Simulation summary

PBEsol (partly with r²SCAN force constants) + T-matrix predicts that Wᵢ in 4H-carborundum in P6₃mc (neutral defect in the 4H polytype) (remark: not checked against measurements; from a small supercell, whose images affect the defect strongly; the force constants are rough) has a lowest resonance frequency in phonon scattering from the phase shifts, including broad resonances of 4.3 THz.